First-principles data

According to r²SCAN, the Ti–C complex (Ti_Hf–C_O) in HfZrO4 (Pc) (polar orthorhombic polymorph, (001) planes occupied alternately by hafnium and zirconium, defect of net charge -2 at the oxygen position 2.12 to 2.24 Å from 2 Hf and 2.15 to 2.26 Å from 2 Zr) (remark: such values missed their lab check, which had only other elements) has a Zr 3d initial-state CLS (binding-energy scale, perfect-crystal reference) of one atom at a distance of 2.6 Å from the defect centre of -0.96 eV, a Hf 4f initial-state CLS (binding-energy scale, perfect-crystal reference) of one atom at a distance of 2.7 Å from the defect centre of -0.70 eV and a Zr 3d initial-state CLS (binding-energy scale, perfect-crystal reference) of one atom at a distance of 2.9 Å from the defect centre of -0.79 eV.
According to r²SCAN, Be on Zr's site in monoclinic ZrO2 (P21/c) (charge 0) (remark: such values missed their lab check, which had only other elements; metastable, as the same atoms form a lower defect) has a Zr 3d initial-state CLS (binding-energy scale, perfect-crystal reference) of one atom at a distance of 3.1 Å from the defect centre of -0.06 eV, a Zr 3d initial-state CLS (binding-energy scale, perfect-crystal reference) of one atom at a distance of 3.2 Å from the defect centre of 0.24 eV, an initial-state Zr 3d BE shift vs. the perfect crystal (avg. of 2 atoms, 3.6 Å from defect center) of -0.01 eV and a Zr 3d initial-state CLS (binding-energy scale, perfect-crystal reference) of one atom at a distance of 3.7 Å from the defect centre of -0.07 eV.